Computed values

1. LuFe4B (P6/mmm), (20-21) surface: r2SCAN meta-GGA surface energy 2.4 J/m²
2. BiLa$_3$O$_6$ (P2$_1$/c): r2SCAN meta-GGA density 6.55 g/cm³, energy above competing phases 99 meV/atom, cohesive energy 6.12 eV/atom
3. La2CCl (R-3m): r2SCAN meta-GGA width of the hyperbolic range of photon energy 0.57 eV, chroma C* 6, lightness L* 52, redness a* 6, yellowness b* -2, least plasma energy over polarisations 1.77 eV
4. Dy6NpO12 (R-3): r2SCAN meta-GGA formation energy -3.8 eV per atom
5. Ni$_4$TiSc$_3$ (P4/mmm): r2SCAN meta-GGA shear modulus 52 GPa, Young's modulus 136 GPa
6. Sc4GeS3 (I4/mmm): r2SCAN meta-GGA product of λ and the phonons' mean square energy in r2SCAN, with any correction for spin-orbit coupling 216 meV², logarithmic mean energy of the phonons that couple in r2SCAN, with any correction for spin-orbit coupling 23.2 meV
7. HfZnN$_2$ (P3m1): HSE06 hybrid DFT computed least direct gap 3.72 eV
8. Nb$_2$Sb$_4$O$_{11}$ (P$\bar{1}$): r2SCAN meta-GGA density 5.56 g/cm³, energy above competing phases 42 meV/atom, cohesive energy 5.19 eV/atom
9. Sc4In2O9 (P-3c1): PBE0 (remark: without LO-TO splitting) highest zone-center phonon frequency 686 cm⁻¹
10. η-Fe$_5$Si$_3$: Meep, on r2SCAN wire-grid extinction ratio at 248 nm 40.0 dB, wire-grid transmittance at 248 nm 43 %
11. strontium pyroniobate (C2/m): r2SCAN meta-GGA net magnetic moment 0.0 μB per atom
12. TaZn$_2$N$_3$ (Cmc2$_1$): r2SCAN+rVV10 volume 13 Å³ per atom